With r2SCAN meta-GGA, we obtain for FeAl2 (Cmcm) a mean combined spin moment of each Fe atom and the polarization it induces of 1.63 Bohr magnetons.
With r2SCAN meta-GGA, we obtain for BaSrMn2O5 (P4/mmm, No. 123) a mean combined spin moment of each Mn atom and the polarization it induces of 3.71 Bohr magnetons.
Calculations on Li2CoSn3O8 (R-3m, No. 166) with r²SCAN+U yield a mean combined spin moment of each Co atom and the polarization it induces of 3 Bohr magnetons.
Calculations on ZrVAs (I4/mmm, No. 139) with r2SCAN meta-GGA (remark: With all its spins parallel, the crystal lies 34 meV per spin above this order in r2SCAN, which is far less than in the model. So its spins don't follow the model, and none of these values can be relied on) yield a mean combined spin moment of each V atom and the polarization it induces of 1.05 Bohr magnetons.
Calculations on CuSeO4 (P21/m, No. 11) with r2SCAN meta-GGA yield a mean combined spin moment of each Cu atom and the polarization it induces of 1 Bohr magnetons.
With r2SCAN meta-GGA, we obtain for RaYCuFeO5 (P4mm, No. 99) a mean combined spin moment of each Cu atom and the polarization it induces of 0.62 Bohr magnetons and a mean combined spin moment of each Fe atom and the polarization it induces of 4.72 Bohr magnetons.
Calculations on CsMnHP3O10 (C2, No. 5) with r²SCAN+U yield a mean combined spin moment of each Mn atom and the polarization it induces of 4 Bohr magnetons.
Calculations on Cs2RuCl2F4 (Fmmm, No. 69) with r2SCAN meta-GGA yield a mean combined spin moment of each Ru atom and the polarization it induces of 2 Bohr magnetons.
With r2SCAN meta-GGA, we obtain for Sr3RhTiO7 (I4mm, No. 107) a mean combined spin moment of each Rh atom and the polarization it induces of 1.08 Bohr magnetons.
With r²SCAN+rVV10, we obtain for Sr3GdSb3 (Cc, No. 9) a mean combined spin moment of each Gd atom and the polarization it induces of 7 Bohr magnetons.
With r²SCAN+U, we obtain for NaAc3Co2O9 (P321) a mean combined spin moment of each Co atom and the polarization it induces of 1 Bohr magnetons.
With r²SCAN+U, we obtain for CrSbO4 (P21/c, No. 14) a mean combined spin moment of each Cr atom and the polarization it induces of 3 Bohr magnetons.
Calculations on BaMn2F6 (P-31m) with r²SCAN+U yield a mean combined spin moment of each Mn atom and the polarization it induces of 5 Bohr magnetons.
With r²SCAN+U, we obtain for NiInGaO4 (Imma, No. 74) a mean combined spin moment of each Ni atom and the polarization it induces of 2 Bohr magnetons.
With r2SCAN meta-GGA, we obtain for SrGdAgS3 (C2/m, No. 12) a mean combined spin moment of each Gd atom and the polarization it induces of 7 Bohr magnetons.
With r2SCAN meta-GGA, we obtain for Ca2MnN2 (C2/m, No. 12) a mean combined spin moment of each Mn atom and the polarization it induces of 2.3 Bohr magnetons.
Calculations on Sc2FeAl8 (P4/mmm, No. 123) with r2SCAN meta-GGA yield a mean combined spin moment of each Fe atom and the polarization it induces of 1.12 Bohr magnetons.
With r2SCAN meta-GGA, we obtain for CaCr4C4 (I4/m, No. 87) a mean combined spin moment of each Cr atom and the polarization it induces of 0.74 Bohr magnetons.
Calculations on Ba2LaWO6 (C2/m) with r²SCAN+U yield a mean combined spin moment of each W atom and the polarization it induces of 1 Bohr magnetons.
Calculations on Sr2Mn2O5 (Pbam, No. 55) with r2SCAN meta-GGA yield a mean combined spin moment of each Mn atom and the polarization it induces of 3.86 Bohr magnetons.
With r²SCAN+U+rVV10, we obtain for Na5VCl8 (Cmmm, No. 65) a mean combined spin moment of each V atom and the polarization it induces of 2 Bohr magnetons.
With r²SCAN+U, we obtain for CaEu(OH)2Cl2 (P3m1, No. 156) a mean combined spin moment of each Eu atom and the polarization it induces of 6.99 Bohr magnetons.
With r²SCAN+U, we obtain for ZnFeSnF6 (C2, No. 5) a mean combined spin moment of each Fe atom and the polarization it induces of 4 Bohr magnetons.
Calculations on CoFeN2 (R3m, No. 160) with r2SCAN meta-GGA yield a mean combined spin moment of each Co atom and the polarization it induces of 1.93 Bohr magnetons and a mean combined spin moment of each Fe atom and the polarization it induces of 3.04 Bohr magnetons.